## Cs3H4Po4Rb (space group Imm2, no. 44)
r2SCAN results
formation energy referenced to the Amm2 phases of RbHPo and CsHPo: 2.269 meV/atom